Calculated properties

compound, case, theory, remark, energy of the most energetic Si recoil in the target [eV], energy of the most energetic O recoil in the target [eV], energy of the most energetic H recoil in the target [eV], energy of the most energetic F recoil in the target [eV]
"α-quartz SiO2(0001) with 9.7 geminal silanol groups/nm², dosed with 2.8 HF/nm²", "one impact of a neutral 25 eV Ar atom, incident along the normal, aimed at a point 0.1 Å from the highest Si atom, on a line that passes 1.57 Å from H 1.6 Å above the top and 1.78 Å from O 1.6 Å above the top, slab at 0 K", r2SCAN molecular dynamics, "the total energy wasn't well conserved; one trajectory, not a mean", 1.95, 7.70, 0.54, 0.40